First-principles data

rhombohedral InGaSe2 (R3m), P replacing Se (P_Se) (next to 3 In), 1 in every 14 substituted by RPBE+D3 (remark: doubtful: it includes the strain energy of another functional's geometry) -> substitution energy E_sub 1.60 eV
monoclinic ScCu3In2O6 (C2/m), N replacing O (N_O) (site 1 of 2), 1 in every 18 substituted by SevenNet-l3i5+D3(BJ) (machine-learned potential) -> substitution energy E_sub 3.58 eV
rutile MgF2 (P42/mnm), Cu substituting for Mg, under -2.4% of biaxial strain in the (001) plane, 1 in 8 by PET-OMat-S (machine-learned potential) -> substitution energy E_sub 6.24 eV
Mn3O4 (I41/amd), B substituting for O, 1 in 16 by r²SCAN (remark: not the ground state; doubtful: it includes the strain energy of another functional's geometry) -> substitution energy E_sub 5.76 eV
hexagonal VNb2CN2 (P-6m2), Mo replacing vanadium (Mo_V), 1 in every 4 substituted by GGA-PBEsol -> substitution energy E_sub 0.57 eV
PbRu3O8 (C2/m), Sb substituting for Ru (site 2 of 2), 1 in 6 by GGA-PBEsol -> substitution energy E_sub -0.44 eV
HfTiTe4 (P-3m1), Ta substituting for Hf, 1 in 4 by PET-MAD-S 1.6 (machine-learned potential) (remark: doubtful: it includes the strain energy of another functional's geometry) -> substitution energy E_sub 1.91 eV
rhombohedral InGaAl2O6 (R3), Zn replacing Al (Zn_Al) (site 2 of 2), 1 in every 8 substituted by MACE-MPA-0 (machine-learned potential) -> substitution energy E_sub 4.73 eV